Simulation summary

Ca3V2O8 (C2/m) / r²SCAN / total magnetic moment per atom: 0.00 Bohr magnetons per atom
Nb2SeS5 (P-1) / r²SCAN+rVV10 / total magnetic moment per atom: 0.00 Bohr magnetons per atom
CsZn4Ga5Te3Se9 (P1) / r²SCAN+rVV10 / total magnetic moment per atom: 0.00 Bohr magnetons per atom
NiIn5V6O24 (P-1) / r²SCAN+U (remark: the magnetic order is undecided) / total magnetic moment per atom: 0.03 Bohr magnetons per atom
Al4W5ReN12 (Amm2) / r²SCAN / total magnetic moment per atom: 0.00 Bohr magnetons per atom
DyAl3C3 (R3m) / r²SCAN+rVV10 (remark: 4f moments left out) / total magnetic moment per atom: 0.00 Bohr magnetons per atom
SrIn2S4 (Fddd) / r²SCAN+rVV10 / total magnetic moment per atom: 0.00 Bohr magnetons per atom
Ag2MgSn2Cl8 (Pnn2) / r²SCAN+rVV10 / total magnetic moment per atom: 0.00 Bohr magnetons per atom
CsYH4 (P4/nbm) / r²SCAN / total magnetic moment per atom: 0.00 Bohr magnetons per atom
Mg13Cu15Be5 (Cm) / r²SCAN / total magnetic moment per atom: 0.00 Bohr magnetons per atom
GdAg8CuHg14Ga8S32 (P-4) / r²SCAN (remark: the magnetic order is undecided) / total magnetic moment per atom: 0.11 Bohr magnetons per atom
K2MgSnO4 (Pca21) / HSE / total magnetic moment per atom: 0.00 Bohr magnetons per atom
IrTa3W2CN3 (Pmm2) / GGA-PBEsol / total magnetic moment per atom: 0.00 Bohr magnetons per atom
Sc7Hf12ZrMo4N24 (C2) / r²SCAN / total magnetic moment per atom: 0.00 Bohr magnetons per atom
SrBeF4 (P21/c) / r²SCAN / total magnetic moment per atom: 0.00 Bohr magnetons per atom
Ca2SF2 (P-3m1) / r²SCAN / total magnetic moment per atom: 0.00 Bohr magnetons per atom